We ran PBEsol on a phosphorus substitutional on tin in chalcopyrite-type ZnSnSb₂ (1 in every 8 substituted) (remark: doubtful) and found that its substitution energy E_sub is 0.97 eV.

We ran LDA on the (010) face of In₃Al₂PSb₄ (Cm, No. 8) (4.4 Å slab) (remark: doubtful: it includes the strain energy of another functional's geometry) and found that its surface formation energy is 0.53 J m-2.

When Mg₂Cd₂Te₃S (Cm, No. 8) is calculated with PBEsol, the hole conductivity effective mass (directional harmonic mean) is 0.298 mₑ, the VRH shear modulus G is 13.74 GPa, the aggregate Young's modulus Y (VRH) is 37.21 GPa, the highest phonon frequency at q = 0 for the cell used in the calculation is 338.3 cm-1, the ΔE_mix vs. Cm MgCdTe₂ and Cm MgCdS₂ is 22.32 meV atom⁻¹ and the Poisson's ratio (Voigt–Reuss–Hill average) is 0.354.

We ran vdW-DF3-opt1 on a niobium substitutional on molybdenum in W₇Mo (R3̄m, No. 166) (1 in every 4 substituted) and found that its density of states within about 0.4 eV of the Fermi energy is 0.538 states/eV per atom.

When an yttrium substitutional on barium in Ba₂LaRuO₆ (P1̄, No. 2) (1 in every 6 substituted) is calculated with PBEsol (remark: not the ground state), the substitution energy E_sub is -0.93 eV.

We ran HSE06 on a sheet of Bi2OS2 and found that its electron affinity χ is 3.07 eV.

We ran HSE06 on Cu substituting for Zn in Be3ZnSe4 (P-43m) (1 in 8) (remark: doubtful: the k-mesh, or the interpolation on it, may be too coarse) and found that its calculated largest spacing between adjacent energy levels near the Fermi level is 2.794 eV.

When MgCd₂STe₂ (P3m1, No. 156) is calculated with HSEsol, the calculated minimum direct band gap is 1.202 eV and the hole conductivity effective mass (directional harmonic mean) is 0.307 mₑ.

We ran AM05 on Ge₃C₅ (Cm, No. 8) (remark: doubtful: it includes the strain energy of another functional's geometry) and found that its E_form is 0.75 eV per atom.

When Y₄Co₃Ga (Pmm2, No. 25) is calculated with r2SCAN, the density of states within about 0.4 eV of the Fermi energy is 0.841 states/eV per atom, the spin polarization near EF is -26.57 % and the largest atomic spin magnetic moment is 1.402 Bohr magnetons.

We ran PBEsol+DMFT on Fe₆GaGe (P4/mmm, No. 123) and found that its maximum long-time d-shell magnetic moment in the paramagnetic phase is 2.346 Bohr magnetons and its highest instantaneous on-site magnetic moment of the d electrons is 2.617 Bohr magnetons.

When Al₃B₂P₄As (Cm, No. 8) is calculated with PBEsol, the lowest zone-centre optic mode frequency (negative when imaginary) is 82.27 cm-1.

We ran SevenNet-l3i5 (machine-learned potential) on a zinc substitutional on magnesium in Mg₂ScPd₂ (P3̄m1, No. 164) (1 in every 12 substituted) and found that its substitution energy E_sub is 0.12 eV.

We ran PBEsol on a neutral Zr vacancy (site 3 of 4) in Zr7CN6 (C2/m) (42-atom cell) and found that its density of states within about 0.4 eV of the Fermi energy is 0.275 states/eV per atom.

We ran PBEsol on the (101̄0) face of CeAgPb (P6₃mc, No. 186) (4.2 Å slab) and found that its density of states within about 0.2 eV of the Fermi energy is 3.811 states/eV per atom, its spin polarization near EF is 70.29 % and its largest atomic spin magnetic moment is 1.016 Bohr magnetons.

When TiMo₂Al (F4̄3m, No. 216) is calculated with WC, the density of states within about 0.2 eV of the Fermi energy is 1.086 states/eV per atom and the mean Fermi speed is 2.426 10⁵ m/s.

We ran PBEsol on the (110) face of Cu₂Ge₃O₈ (C2/m, No. 12) (9.7 Å slab) (remark: not the ground state; doubtful: the run may have ended in a false, metastable or unconverged electronic or spin state) and found that its work function Φ is 6.28 eV.

We ran LDA on Ce2InGe2 (P4/mbm) (remark: doubtful: it includes the strain energy of another functional's geometry) and found that its E_form is -0.61 eV per atom.

We ran PBEsol on a (001)-oriented film of Sc₃Se (film thickness ~8 Å) and found that its calculated VBM–CBM gap is 0.00 eV.

When a tantalum substitutional on platinum in PtIn₂ (Fm3̄m, No. 225) (1 in every 8 substituted) is calculated with MS0, the density of states within about 0.4 eV of the Fermi energy is 0.455 states/eV per atom.

When Mn₈V₃FeAl₄ (Pm3̄m, No. 221) is calculated with PBEsol+DMFT, the calculated VBM–CBM gap is 0.00 eV.

We ran r2SCAN on the (100) face of VSiSb (P4/nmm, No. 129) (8.8 Å slab) and found that its mean nearest-neighbour (NN) spacing is 2.575 Å, its height difference between the highest and lowest nuclei in the film is 7.332 Å and its shortest nearest-neighbor distance is 2.473 Å.

We ran GW (G0W0 from r2SCAN) on Ga₅AlN₅P (Cm, No. 8) and found that its calculated largest spacing between adjacent energy levels near the Fermi level is 1.303 eV and its calculated electronic gap between occupied and empty levels is 1.303 eV.

We ran r2SCAN+rVV10 on Mo₄Cr₃ (I4/mmm, No. 139) and found that its E_form is 0.19 eV per atom.

We ran LDA on a 2D sheet of Mg₂BrI₃ (Pm, No. 6) (N = 3 layers) and found that its electron affinity χ is 3.13 eV.

We ran PBEsol on the (100) surface of CsTaSBr4 (C2) (16.9 Å film) and found that its surface formation energy is 0.02 J m-2.

We ran r2SCAN on a neutral calcium-on-iridium antisite defect in Ca₂TiIr₃ (P6₃/mmc, No. 194) (36 atoms per supercell) and found that its density of states within about 0.4 eV of the Fermi energy is 0.597 states/eV per atom.

We ran PBEsol on a hafnium substitutional on titanium (site 2 of 3) in Ti₅Ru₆Zn (C2/m, No. 12) (1 in every 10 substituted) and found that its substitution energy E_sub is 0.14 eV.

When high-pressure Ama2 LiBH₄ is calculated with DD-PBE0, the calculated largest spacing between adjacent energy levels near the Fermi level is 8.318 eV and the calculated electronic gap between occupied and empty levels is 8.318 eV.

When MgCd3S3Se (Pmmm) is calculated with HSE06, the V/N is 20.4 Å³/atom.

When a germanium substitutional on silicon in Sc₃Zn₄Si₂ (P31m, No. 157) (1 in every 6 substituted) is calculated with optB88-vdW, the density of states within about 0.4 eV of the Fermi energy is 0.394 states/eV per atom.

When a (110)-oriented film of Au₅CuBi₄ (film thickness ~12 Å) is calculated with r2SCAN, the work function Φ is 4.36 eV.